First-principles data

According to r2SCAN+DMFT at 600 K with J = 1 eV and a fixed double counting, paramagnetic, MoMn2 (#194) (j: 1.0, double counting: fixed, bands: r2scan, kelvin: 600) has a calculated paramagnetic-phase band gap from dynamical mean-field theory of 0.0 eV, a largest screened local moment along one axis from paramagnetic DMFT of 1.63 Bohr magnetons and a largest unscreened (instantaneous) local moment along one axis within DMFT of 2.68 Bohr magnetons.

According to r2SCAN, MnCo2Ge2 (#164) has a formation energy from the elements of -0.08 eV/atom.

At the r2SCAN level, Sc3S4 (#12) shows a formation energy from the elements of -2.22 eV/atom.

At the r2SCAN+U level, Co7(CO3)(P2O7)3 (#2) shows a mean atomic volume of 11.0 Å^3/atom.